DFT results

Cu6In2N (space group Fm-3m) by LDA -> volume 12.5 Å³ per atom
V6C3N (space group R3) by r2SCAN -> volume 10.1 Å³ per atom
K2Li2ThO4 (space group C2/m) by PBEsol -> volume 15.9 Å³ per atom
ZrVN (space group P3m1) by MACE-MPA-0 (machine-learned potential) -> volume 13.3 Å³ per atom
Y2HfTi3Ir4 (space group C222), -1.6% strain applied along the [100] axis by PET-OMAD-S (machine-learned potential) -> volume 19.2 Å³ per atom
ZrCuSi (space group P-6m2) by SCAN -> volume 15.8 Å³ per atom
Mg2GeSn (space group I4/mmm) by LDA -> volume 20.6 Å³ per atom
BaSrAuBi (space group F-43m) by PBEsol -> volume 32.4 Å³ per atom
WMoIrCo (space group Pmmm) by r2SCAN+SOC -> volume 13.9 Å³ per atom
Ag2AuCu5 (space group Cmmm) by PET-MAD-S 1.6 (machine-learned potential) -> volume 13.8 Å³ per atom
NaYIn2I6 (space group R3) by SevenNet-0 (machine-learned potential) -> volume 44.6 Å³ per atom
Cu2CdSnSSe3 (space group Cm), +2% strain applied along the [010] axis by HSE06 -> volume 24.1 Å³ per atom
In5AlAs2Sb4 (space group P3m1), biaxially strained by -2% in the (0001) plane by PBEsol -> volume 30.6 Å³ per atom
KHgSb (space group P63/mmc) by PBEsol -> volume 33.9 Å³ per atom
Ga2AlAs3 (space group I-4m2), at 1 GPa by GFN1-xTB (tight binding) -> volume 22.8 Å³ per atom
SnZn3TeSe3 (space group Pm) by PET-MAD-S 1.6 (machine-learned potential) -> volume 26.4 Å³ per atom